DFT results

formula & space group & system & theory & remark & result \\
\hline
diamond cubic Si & - & Al interstitial (Al$_\text{i}$), charge +1 & r2SCAN + T-matrix & not checked against measurements & frequency of resonant phonon scattering 7.2 THz \\
HfO$_{4}$Zr & Pc, monoclinic & Cu substitutional on Hf (CuHf), polar orthorhombic phase, Hf and Zr in alternate (001) planes, charge 0, spin 3/2, about C1 symmetry, nucleus: Cu with 6 O at 1.96 to 2.17 Å, part of the defect and with the most spin & r2SCAN on HSE06 geometries & transition-metal guests' couplings missed their lab check; a lower, rearranged state exists; the orbital term is left out, and may be large & axial hyperfine parameter b of copper-63 (A∥ = a$_{iso}$ + 2b) 12.2 MHz \\
amorphous 10:1:1 indium-gallium-zinc oxide & - & O atom (bonded to 2 In and 1 Ga; 2.55 Å from the defect) at an O vacancy (charge +2; the missing O was bonded to 2 In, 1 Ga and 1 Zn; nearest metals Zn at 1.9 Å, In at 2.3 Å, In at 2.5 Å, Ga at 2.5 Å and Ga at 3.6 Å) & r²SCAN & such values missed their lab check; a learned potential made the glass & C_Q(¹⁷O) 5.12 MHz; electric field gradient asymmetry parameter 0.42 \\
methylated a-SiO$_{2}$ (SiOCH model) with 2.8 Si-CH$_{3}$ and 1.4 OH per nm² & - & reaction O-H* + Si(nPr)Cl3 → O-Si(nPr)Cl2* + HCl (Si(nPr)Cl3 = trichloro(propyl)silane), 1.45 nm² cell, gas at 10 Pa & transition-state theory on r2SCAN+rVV10 & not checked against measurements; one patch of a glass that a learned potential made; the slab may have a lower form & E$_{a}$ for desorption of the gaseous product (Arrhenius, 250 °C) 0.21 eV; log10 of the product desorption prefactor in s⁻¹ (250 °C) 14.7; log10(k$_{des}$/s⁻¹) of the gaseous product at 250 °C 12.6 \\